Computed values

Crystal; Space group; Case; Functional; ΔV/V0 [%]
α-titanium; P6_3/mmc; at a pressure of 3 GPa; GGA-PBEsol; -2.378
smithsonite (zinc(II) carbonate); -; at a pressure of 10 GPa; GGA-PBEsol; -6.601
wurtzite BeO; P63mc; at 3 GPa; GGA-PBEsol; -1.336
rosiaite (lead metaantimonate); -; at a pressure of 3 GPa; GGA-PBEsol; -3.047
HT-lithium cobalt dioxide; -; at a pressure of 3 GPa; GGA-PBEsol; -1.741
wurtzite BP; P63mc; at 4 GPa; GGA-PBEsol; -2.229
hcp osmium; -; at a pressure of 4.5 GPa; GGA-PBEsol; -1.011
γ-titanium monoaluminide; P4/mmm; at a pressure of 8 GPa; GGA-PBEsol; -5.757
cadmium thiogallate (CdGa2S4); -; at a pressure of 6 GPa; GGA-PBEsol; -10.67
AlB2-type niobium diboride; -; at a pressure of 2 GPa; GGA-PBEsol; -0.654
As1 Nb1 Si1; P4/nmm; at a pressure of 6 GPa; GGA-PBEsol; -3.299
wurtzite aluminium nitride; -; at a pressure of 3 GPa; GGA-PBEsol; -1.437